Task: estimate the revTPSS result for HfGeO4 (space group #115).
Answer: theoretical smallest direct gap 1.383 eV

Task: estimate the DFT-PBEsol result for PbCdSSe (space group #160).
Answer: electron effective mass 0.48 m_e